First-principles data

HSE06 on r2SCAN geometries gives a Zn atom (neighbours O at 1.95, 1.97, 1.99 and 2.10 Å; nearest metal Zn at 3.11 Å; 4.13 Å from the defect) at interstitial H (charge 0; as H on metal; nearest metals Zn at 1.8 Å, Ga at 2.4 Å, Ga at 2.6 Å, Ga at 3.1 Å and Ga at 3.3 Å) in In-Ga-Zn oxide (amorphous, 1:3:2 metal atomic ratio) (remark: a learned potential made the glass; this form is never the stable one in HSE06) an integrated s spin density within the atom's PAW sphere of 0.000 electrons, a p-electron spin moment of the atom within its PAW sphere of 0.001 electrons and a d component of the site-projected spin magnetisation (PAW sphere) of 0.003 electrons.
HSE06 on r2SCAN geometries gives a Ga atom (neighbours O at 1.83, 1.83, 1.85 and 1.89 Å; nearest metal Ga at 2.87 Å; 2.71 Å from the defect) at interstitial H (charge 0; as H on metal; nearest metals Zn at 1.8 Å, Ga at 2.7 Å, Zn at 2.9 Å, In at 2.9 Å and In at 3.2 Å) in In-Ga-Zn oxide (amorphous, 1:1:2 metal atomic ratio) (remark: a learned potential made the glass; the structure isn't a minimum in HSE06; this form is never the stable one in HSE06) an integrated s spin density within the atom's PAW sphere of -0.001 electrons, a p-electron spin moment of the atom within its PAW sphere of -0.002 electrons and a d component of the site-projected spin magnetisation (PAW sphere) of -0.001 electrons.
HSE06 on r2SCAN geometries gives a Zn atom (neighbours O at 1.90, 1.92, 2.07 and 2.11 Å; nearest metal In at 3.08 Å; 4.74 Å from the defect) at an O vacancy holding two H (charge +1; as two H on metals; the missing O was bonded to 1 In and 3 Zn; nearest metals Zn at 2.0 Å, Zn at 2.1 Å, In at 2.2 Å, Zn at 2.8 Å and Zn at 3.3 Å) in In-Ga-Zn oxide (amorphous, 3:1:1 metal atomic ratio) (remark: a learned potential made the glass; the structure isn't a minimum in HSE06; this form is never the stable one in HSE06) an integrated s spin density within the atom's PAW sphere of -0.001 electrons, a p-electron spin moment of the atom within its PAW sphere of 0.002 electrons and a d component of the site-projected spin magnetisation (PAW sphere) of 0.005 electrons.
LAK on r2SCAN geometries predicts that an In atom (neighbours O at 2.05, 2.06 and 2.08 Å; nearest metal In at 3.19 Å; 1.56 Å from the defect) with the most spin in its sphere at an O vacancy holding one H (charge 0; as H on metal; the missing O was bonded to 3 In and 1 Ga; nearest metals In at 1.6 Å, Ga at 2.2 Å, In at 2.3 Å, In at 3.3 Å and Ga at 3.6 Å) in a-InGaO (In:Ga = 1:1) (remark: a learned potential made the glass; this form is never the stable one in HSE06) has an integrated s spin density within the atom's PAW sphere of 0.114 electrons, a p-electron spin moment of the atom within its PAW sphere of 0.101 electrons and a d component of the site-projected spin magnetisation (PAW sphere) of 0.003 electrons.
HSE06 on r2SCAN geometries predicts that a Ga atom (neighbours O at 1.85, 1.87, 1.89, 2.00 and 2.17 Å; nearest metal Ga at 2.92 Å; 4.64 Å from the defect) at an O vacancy (charge +1; the missing O was bonded to 1 In, 2 Ga and 1 Zn; nearest metals Ga at 1.8 Å, In at 2.3 Å, Zn at 2.7 Å, Ga at 2.8 Å and Zn at 3.2 Å) in In-Ga-Zn oxide (amorphous, 1:4:1 metal atomic ratio) (remark: a learned potential made the glass; this form is never the stable one in HSE06) has an integrated s spin density within the atom's PAW sphere of 0.007 electrons, a p-electron spin moment of the atom within its PAW sphere of 0.005 electrons and a d component of the site-projected spin magnetisation (PAW sphere) of 0.001 electrons.
DFT (r2SCAN) predicts that a Ga atom (neighbours O at 1.83, 1.85, 1.85 and 1.94 Å; nearest metal Zn at 2.86 Å; 4.21 Å from the defect) at an O vacancy holding two H (charge +1; as H2; the missing O was bonded to 2 In and 1 Ga; nearest metals In at 2.1 Å, Ga at 2.3 Å, In at 3.0 Å, Ga at 3.7 Å and Ga at 3.8 Å) in a-InGaZnO₄ (remark: a learned potential made the glass; it may ionize in a larger cell; this form is never the stable one in HSE06) has an integrated s spin density within the atom's PAW sphere of 0.006 electrons, a p-electron spin moment of the atom within its PAW sphere of 0.003 electrons and a d component of the site-projected spin magnetisation (PAW sphere) of 0.000 electrons.
LAK on r2SCAN geometries predicts that an In atom (neighbours O at 2.16, 2.18, 2.19, 2.21, 2.29 and 2.36 Å; nearest metal In at 3.32 Å; 5.32 Å from the defect) at an O vacancy (charge +1; the missing O was bonded to 1 In and 2 Zn; nearest metals In at 2.0 Å, Zn at 2.1 Å, Zn at 2.2 Å, In at 3.3 Å and Ga at 3.5 Å) in In-Ga-Zn oxide (amorphous, 3:1:2 metal atomic ratio) (remark: a learned potential made the glass; this form is never the stable one in HSE06) has an integrated s spin density within the atom's PAW sphere of 0.001 electrons, a p-electron spin moment of the atom within its PAW sphere of 0.000 electrons and a d component of the site-projected spin magnetisation (PAW sphere) of 0.000 electrons.
DFT (r2SCAN) predicts that a Ga atom (neighbours O at 1.83, 1.93, 1.98, 2.13 and 2.16 Å; nearest metal Ga at 2.99 Å; 3.9 Å from the defect) at an O vacancy (charge +1; the missing O was bonded to 2 Ga and 2 Zn; nearest metals Ga at 1.8 Å, Ga at 1.8 Å, Zn at 2.3 Å, Zn at 2.4 Å and Zn at 3.5 Å) in a-GaZnO (Ga:Zn = 1:1) (remark: a learned potential made the glass; this form is never the stable one in HSE06) has an integrated s spin density within the atom's PAW sphere of 0.006 electrons, a p-electron spin moment of the atom within its PAW sphere of 0.004 electrons and a d component of the site-projected spin magnetisation (PAW sphere) of 0.000 electrons.
HSE06 on r2SCAN geometries gives an In atom (neighbours O at 2.01, 2.11, 2.13 and 2.22 Å; nearest metal In at 3.15 Å; 2.02 Å from the defect) at an O vacancy (charge +1; the missing O was bonded to 2 In and 1 Zn; nearest metals Zn at 2.0 Å, In at 2.0 Å, In at 2.0 Å, In at 3.6 Å and Zn at 3.6 Å) in a-InZnO (In:Zn = 2:1) (remark: a learned potential made the glass; the structure isn't a minimum in HSE06; it may ionize in a larger cell; this form is never the stable one in HSE06) an integrated s spin density within the atom's PAW sphere of 0.006 electrons, a p-electron spin moment of the atom within its PAW sphere of 0.009 electrons and a d component of the site-projected spin magnetisation (PAW sphere) of 0.006 electrons.
LAK on r2SCAN geometries gives an In atom (neighbours O at 2.12, 2.12, 2.18, 2.19 and 2.23 Å; nearest metal Ga at 3.30 Å; 5.07 Å from the defect) at an O vacancy (charge +1; the missing O was bonded to 4 In; nearest metals In at 2.0 Å, In at 2.2 Å, In at 2.3 Å, In at 3.0 Å and Ga at 3.2 Å) in a-InGaO (In:Ga = 3:1) (remark: a learned potential made the glass; it may ionize in a larger cell; this form is never the stable one in HSE06) an integrated s spin density within the atom's PAW sphere of 0.004 electrons, a p-electron spin moment of the atom within its PAW sphere of 0.000 electrons and a d component of the site-projected spin magnetisation (PAW sphere) of 0.000 electrons.
HSE06 on r2SCAN geometries predicts that a Zn atom (neighbours O at 1.93, 1.93 and 1.94 Å; nearest metal Zn at 2.88 Å; 1.83 Å from the defect) at an O vacancy (charge +1; the missing O was bonded to 4 Zn; nearest metals Zn at 1.8 Å, Zn at 2.1 Å, Zn at 2.3 Å, Zn at 2.5 Å and Zn at 3.4 Å) in a-GaZnO (Ga:Zn = 1:5) (remark: a learned potential made the glass; this form is never the stable one in HSE06) has an integrated s spin density within the atom's PAW sphere of 0.022 electrons, a p-electron spin moment of the atom within its PAW sphere of 0.028 electrons and a d component of the site-projected spin magnetisation (PAW sphere) of 0.013 electrons.
LAK on r2SCAN geometries gives a Ga atom (neighbours O at 1.83, 1.85 and 1.92 Å; nearest metal Ga at 2.79 Å; 1.84 Å from the defect) with the most spin in its sphere at an O vacancy holding one H (charge 0; as H on metal; the missing O was bonded to 2 Ga and 1 Zn; nearest metals Ga at 1.6 Å, Ga at 1.8 Å, Zn at 2.2 Å, Ga at 2.9 Å and Ga at 3.1 Å) in a-GaZnO (Ga:Zn = 5:1) (remark: a learned potential made the glass; it may ionize in a larger cell; this form is never the stable one in HSE06) an integrated s spin density within the atom's PAW sphere of 0.160 electrons, a p-electron spin moment of the atom within its PAW sphere of 0.118 electrons and a d component of the site-projected spin magnetisation (PAW sphere) of 0.005 electrons.
HSE06 on r2SCAN geometries predicts that an In atom (neighbours O at 2.09, 2.09, 2.18, 2.20 and 2.22 Å; nearest metal Zn at 2.96 Å; 4.6 Å from the defect) at interstitial H (charge 0; as H on metal; nearest metals Zn at 1.6 Å, Zn at 1.7 Å, Zn at 2.8 Å, In at 2.9 Å and Zn at 3.4 Å) in a-InZnO (In:Zn = 1:3) (remark: a learned potential made the glass; the structure isn't a minimum in HSE06; this form is never the stable one in HSE06) has an integrated s spin density within the atom's PAW sphere of -0.002 electrons, a p-electron spin moment of the atom within its PAW sphere of -0.001 electrons and a d component of the site-projected spin magnetisation (PAW sphere) of 0.000 electrons.
DFT (r2SCAN) gives an O atom (neighbours Ga at 1.87 Å (which has 3 O), In at 2.17 Å (6 O), In at 2.21 Å (6 O); 2.49 Å from the defect) at an O vacancy (charge +1; the missing O was bonded to 1 In and 2 Ga; nearest metals Ga at 1.8 Å, Ga at 2.0 Å, In at 2.3 Å, In at 3.3 Å and Ga at 3.5 Å) in amorphous In-Ga oxide (In:Ga = 1:2) (remark: a learned potential made the glass; it may ionize in a larger cell; this form is never the stable one in HSE06) an integrated s spin density within the atom's PAW sphere of 0.010 electrons and a p-electron spin moment of the atom within its PAW sphere of 0.067 electrons.
DFT (r2SCAN) predicts that an In atom (neighbours O at 2.13, 2.14, 2.15, 2.21, 2.23 and 2.40 Å; nearest metal Zn at 3.01 Å; 3.5 Å from the defect) at an O vacancy (charge +1; the missing O was bonded to 3 In; nearest metals In at 1.9 Å, In at 2.1 Å, In at 2.7 Å, Zn at 3.0 Å and Zn at 3.3 Å) in a-InZnO (In:Zn = 1:1) (remark: a learned potential made the glass; this form is never the stable one in HSE06) has an integrated s spin density within the atom's PAW sphere of -0.001 electrons, a p-electron spin moment of the atom within its PAW sphere of -0.001 electrons and a d component of the site-projected spin magnetisation (PAW sphere) of 0.000 electrons.
LAK on r2SCAN geometries gives an O atom (neighbours Zn at 1.91 Å (which has 4 O), Zn at 1.95 Å (4 O), Zn at 2.08 Å (5 O), In at 2.15 Å (5 O); 4.81 Å from the defect) at interstitial H (charge 0; as H on metal; nearest metals Zn at 1.7 Å, Zn at 1.7 Å, Zn at 2.6 Å, Zn at 3.3 Å and Ga at 3.4 Å) in In-Ga-Zn oxide (amorphous, 1:3:6 metal atomic ratio) (remark: a learned potential made the glass; the structure isn't a minimum in HSE06; this form is never the stable one in HSE06) an integrated s spin density within the atom's PAW sphere of 0.003 electrons and a p-electron spin moment of the atom within its PAW sphere of 0.091 electrons.
DFT (r2SCAN) gives an O atom (neighbours Ga at 1.85 Å (which has 3 O), Ga at 1.86 Å (4 O), Zn at 2.01 Å (4 O); 3.22 Å from the defect) at an O vacancy holding one H (charge 0; as H on metal; the missing O was bonded to 1 Ga and 2 Zn; nearest metals Ga at 1.8 Å, Zn at 1.9 Å, Zn at 2.1 Å, Zn at 3.2 Å and Zn at 3.2 Å) in In-Ga-Zn oxide (amorphous, 1:1:4 metal atomic ratio) (remark: a learned potential made the glass; this form is never the stable one in HSE06) an integrated s spin density within the atom's PAW sphere of 0.005 electrons and a p-electron spin moment of the atom within its PAW sphere of 0.072 electrons.
HSE06 on r2SCAN geometries gives an H atom (neighbours Ga at 1.54 Å (which has 3 O); nearest O at 2.24 and 2.62 Å) at an O vacancy holding one H (charge 0; as H on metal; the missing O was bonded to 2 Ga and 1 Zn; nearest metals Zn at 2.1 Å, In at 2.1 Å, In at 2.5 Å, Ga at 3.2 Å and Ga at 3.6 Å) in In-Ga-Zn oxide (amorphous, 2:3:1 metal atomic ratio) (remark: a learned potential made the glass; this form is never the stable one in HSE06) an integrated s spin density within the atom's PAW sphere of 0.001 electrons.
DFT (r2SCAN) predicts that an In atom (neighbours O at 2.03, 2.04, 2.14, 2.26 and 2.33 Å; nearest metal Zn at 2.93 Å; 2.46 Å from the defect) at an O vacancy holding one H (charge 0; as H on metal; the missing O was bonded to 3 In and 1 Zn; nearest metals Zn at 1.9 Å, In at 2.5 Å, Zn at 2.6 Å, In at 2.6 Å and In at 2.8 Å) in In-Ga-Zn oxide (amorphous, 5:1:6 metal atomic ratio) (remark: a learned potential made the glass; the structure isn't a minimum in HSE06; it may ionize in a larger cell; this form is never the stable one in HSE06) has an integrated s spin density within the atom's PAW sphere of 0.007 electrons, a p-electron spin moment of the atom within its PAW sphere of 0.003 electrons and a d component of the site-projected spin magnetisation (PAW sphere) of 0.000 electrons.
LAK on r2SCAN geometries predicts that a Zn atom (neighbours O at 1.91, 1.95 and 2.02 Å; nearest metal Zn at 2.66 Å; 2.32 Å from the defect) at an O vacancy (charge +1; the missing O was bonded to 1 In and 3 Zn; nearest metals Zn at 1.3 Å, Zn at 1.7 Å, Zn at 2.3 Å, In at 2.6 Å and Zn at 3.3 Å) in a-InZnO (In:Zn = 1:5) (remark: a learned potential made the glass; it may ionize in a larger cell; this form is never the stable one in HSE06) has an integrated s spin density within the atom's PAW sphere of 0.001 electrons, a p-electron spin moment of the atom within its PAW sphere of 0.000 electrons and a d component of the site-projected spin magnetisation (PAW sphere) of 0.006 electrons.
DFT (r2SCAN) predicts that an In atom (neighbours O at 2.09, 2.10, 2.12, 2.16 and 2.20 Å; nearest metal Zn at 3.01 Å; 4.8 Å from the defect) at an O vacancy (charge +1; the missing O was bonded to 2 Ga and 1 Zn; nearest metals Ga at 1.6 Å, Ga at 1.9 Å, Zn at 2.1 Å, Zn at 3.0 Å and In at 3.2 Å) in amorphous In-Ga-Zn oxide (In:Ga:Zn = 2:1:2) (remark: a learned potential made the glass; this form is never the stable one in HSE06) has an integrated s spin density within the atom's PAW sphere of 0.002 electrons, a p-electron spin moment of the atom within its PAW sphere of 0.002 electrons and a d component of the site-projected spin magnetisation (PAW sphere) of 0.001 electrons.
LAK on r2SCAN geometries gives an O atom (neighbours In at 2.19 Å (which has 5 O), In at 2.19 Å (6 O), In at 2.23 Å (4 O), In at 2.38 Å (6 O); 2.92 Å from the defect) at an O vacancy (charge +1; the missing O was bonded to 4 In; nearest metals In at 1.9 Å, In at 2.1 Å, In at 2.4 Å, In at 2.9 Å and In at 3.7 Å) in a-InZnO (In:Zn = 5:1) (remark: a learned potential made the glass; it may ionize in a larger cell; this form is never the stable one in HSE06) an integrated s spin density within the atom's PAW sphere of 0.009 electrons and a p-electron spin moment of the atom within its PAW sphere of 0.066 electrons.
DFT (r2SCAN) gives a Zn atom (neighbours O at 1.96, 1.97, 2.10 and 2.11 Å; H at 1.74 Å; nearest metal Zn at 2.93 Å; 1.74 Å from the defect) at interstitial H (charge 0; as H on metal; nearest metals Zn at 1.7 Å, Zn at 1.8 Å, In at 2.3 Å, In at 2.7 Å and Zn at 3.5 Å) in a-InZnO (In:Zn = 1:2) (remark: a learned potential made the glass; this form is never the stable one in HSE06) an integrated s spin density within the atom's PAW sphere of 0.001 electrons, a p-electron spin moment of the atom within its PAW sphere of 0.008 electrons and a d component of the site-projected spin magnetisation (PAW sphere) of 0.053 electrons.
LAK on r2SCAN geometries gives an O atom (neighbours Ga at 1.90 Å (which has 4 O), In at 2.14 Å (5 O), In at 2.19 Å (6 O); 3.43 Å from the defect) at an O vacancy (charge +1; the missing O was bonded to 1 In, 1 Ga and 2 Zn; nearest metals Ga at 1.9 Å, Zn at 2.2 Å, Zn at 2.2 Å, In at 2.4 Å and In at 3.5 Å) in In-Ga-Zn oxide (amorphous, 3:2:1 metal atomic ratio) (remark: a learned potential made the glass; it may ionize in a larger cell; this form is never the stable one in HSE06) an integrated s spin density within the atom's PAW sphere of 0.008 electrons and a p-electron spin moment of the atom within its PAW sphere of 0.076 electrons.
HSE06 on r2SCAN geometries predicts that an In atom (neighbours O at 2.07, 2.09, 2.14, 2.24 and 2.28 Å; nearest metal In at 3.23 Å; 2.23 Å from the defect) at an O vacancy holding one H (charge 0; as H on metal; the missing O was bonded to 1 In, 1 Ga and 2 Zn; nearest metals In at 1.7 Å, In at 2.2 Å, In at 2.3 Å, Zn at 2.9 Å and Ga at 3.4 Å) in In-Ga-Zn oxide (amorphous, 4:2:3 metal atomic ratio) (remark: a learned potential made the glass; this form is never the stable one in HSE06) has an integrated s spin density within the atom's PAW sphere of 0.003 electrons, a p-electron spin moment of the atom within its PAW sphere of 0.005 electrons and a d component of the site-projected spin magnetisation (PAW sphere) of 0.006 electrons.
HSE06 on r2SCAN geometries gives a Zn atom (neighbours O at 1.95, 1.95 and 2.14 Å; nearest metal In at 2.77 Å; 1.69 Å from the defect) with the most spin in its sphere at an O vacancy (charge +1; the missing O was bonded to 1 In, 1 Ga and 1 Zn; nearest metals Zn at 1.7 Å, Ga at 2.0 Å, In at 2.2 Å, Ga at 2.8 Å and Zn at 3.5 Å) in In-Ga-Zn oxide (amorphous, 2:1:1 metal atomic ratio) (remark: a learned potential made the glass; it may ionize in a larger cell; this form is never the stable one in HSE06) an integrated s spin density within the atom's PAW sphere of 0.107 electrons, a p-electron spin moment of the atom within its PAW sphere of 0.074 electrons and a d component of the site-projected spin magnetisation (PAW sphere) of -0.006 electrons.
HSE06 on r2SCAN geometries predicts that an O atom (neighbours Ga at 1.86 Å (which has 3 O), Zn at 2.02 Å (5 O), In at 2.39 Å (6 O), In at 2.41 Å (6 O); 2.91 Å from the defect) at an O vacancy (charge +1; the missing O was bonded to 1 In, 1 Ga and 2 Zn; nearest metals Ga at 1.8 Å, Zn at 2.2 Å, Zn at 2.3 Å, In at 2.5 Å and Zn at 3.5 Å) in amorphous In-Ga-Zn oxide (In:Ga:Zn = 2:1:3) (remark: a learned potential made the glass; this form is never the stable one in HSE06) has an integrated s spin density within the atom's PAW sphere of 0.005 electrons and a p-electron spin moment of the atom within its PAW sphere of 0.055 electrons.